Calculated properties

Q: What does LDA give for the (110) facet of Mg$_4$CuO$_5$ in I4/mmm, #139 (8.4 Å film) (remark: doubtful: it includes the strain energy of another functional's geometry)?
A: The surface formation energy is 1.24 J/m^2.

Task: estimate the WC result for the (11$\bar{2}$0) facet of SrTiSb$_2$ in R$\bar{3}$m, #166 (6.2 Å film) (remark: doubtful: it includes the strain energy of another functional's geometry).
Answer: surface formation energy 0.85 J/m^2

Q: What does MACE-MPA-0 (machine-learned potential) give for the (010) facet of Nb$_2$Co$_3$Cu in Ama2, #40 (12.3 Å film)?
A: The surface formation energy is 2.19 J/m^2.

Q: What does PBEsol give for the (100) facet of ZrNiSi in Imm2, #44 (5.9 Å film)?
A: The surface formation energy is 2.44 J/m^2.

Task: estimate the r2SCAN+rVV10 result for the (0001) surface of Ta2MoCo9 in P-3m1 (18.6 Å film).
Answer: surface formation energy 3.35 J/m^2

Task: estimate the MACE-MPA-0 (machine-learned potential) result for the (11$\bar{2}$0) facet of Ca$_2$NiCu in R3m, #160 (8.1 Å film).
Answer: surface formation energy 0.69 J/m^2

Task: estimate the r2SCAN result for the (100) facet of AgCuIn$_2$Se$_4$ in I$\bar{4}$2m, #121 (11.8 Å film).
Answer: surface formation energy 0.81 J/m^2

Task: estimate the r2SCAN result for the (110) facet of Al$_2$CO (aluminum monoxycarbide) in I$\bar{4}$2d, #122 (9.4 Å film).
Answer: surface formation energy 2.06 J/m^2

Task: estimate the LDA result for the (010) surface of BaAgF6 in C2/m (7.7 Å film) (remark: doubtful).
Answer: surface formation energy 0.41 J/m^2

Q: What does r2SCAN give for the (100) facet of MgNi$_6$In$_5$ in C2/m, #12 (13.1 Å film)?
A: The surface formation energy is 1.10 J/m^2.

Task: estimate the LDA result for the (010) facet of BaCaCdPAs in Cmc2$_1$, #36 (8.6 Å film) (remark: doubtful: it includes the strain energy of another functional's geometry).
Answer: surface formation energy 0.78 J/m^2

Q: What does LDA give for the (11$\bar{2}$0) facet of Zr$_4$AsN$_2$S in P$\bar{6}$m2, #187 (8.4 Å film) (remark: doubtful: it includes the strain energy of another functional's geometry)?
A: The surface formation energy is 2.09 J/m^2.

Task: estimate the PBEsol result for the (100) surface of InAlAsSb in Pmmn (17.5 Å film).
Answer: surface formation energy 0.44 J/m^2

Q: What does r2SCAN+SOC give for the (11$\bar{2}$0) facet of BaLa$_2$Pt in R$\bar{3}$m, #166 (4.2 Å film)?
A: The surface formation energy is 0.69 J/m^2.

Q: What does r2SCAN give for the (10$\bar{1}$0) facet of LiRhSe$_2$ in P$\bar{3}$m1, #164 (13.0 Å film)?
A: The surface formation energy is 0.81 J/m^2.

Task: estimate the PBEsol result for the (100) facet of NbNiGe in Pnma, #62 (12.5 Å film).
Answer: surface formation energy 2.85 J/m^2